Simulation summary

formula & symmetry & case & method & remark & result \\
\hline
Rh2YSi2 & I4/mmm & - & AM05 & doubtful: it includes the strain energy of another functional's geometry & ΔEf -1.2 eV/atom \\
ordered SrZr0.5Hf0.5O3 & Fm-3m & - & HISS & - & calculated band gap 5.9 eV \\
Au3Pd4Cr & I4/mmm & spins ferromagnetic & r²SCAN-L & - & net magnetic moment μ 0.5 Bohr magnetons per atom \\
AlCuRu & Imma & +1% uniaxial strain along [001], other dimensions held & GGA-PBEsol & - & net magnetic moment μ 0.2 Bohr magnetons per atom \\
SnWSSe3 & Pm & - & rVV10 & - & electronic density of states near the Fermi level (within about 0.2 eV) 0.235 states/eV per atom \\
Mn3CP & Cmcm & - & GGA-PBEsol & - & electronic density of states near the Fermi level (within about 0.2 eV) 0.574 states/eV per atom; spin polarization near EF -15.64 %; maximum spin magnetic moment on a single atom 1.875 μB \\
ordered GeZnSe0.5Te1.5 & P3m1 & - & HSE & - & calculated minimum direct band gap 0.502 eV \\
ordered La2Zn0.5Cd0.5As4 & I-42m & - & r²SCAN & - & volume per atom 25 Å³/atom \\
CuSrSb2 & P4/nmm & - & GGA-PBEsol & - & electronic density of states near the Fermi level (within about 0.2 eV) 0.467 states/eV per atom \\
In7P2As3Sb2 & Cm & - & r²SCAN & - & volumetric mass density 5.372 g/cm³; avg. NN distance rNN 2.634 Å; cell parameter a 31.23 Å; lattice parameter b 4.368 Å; cell parameter along the c axis 6.166 Å; cell angle beta (conventional cell) 101.4 ° \\
GaPt4Y4 & C2/m & - & r²SCAN & - & compression modulus 111 GPa \\
ZrTi2MoN4 & R3m & - & r²SCAN & - & ΔEf -1.5 eV/atom \\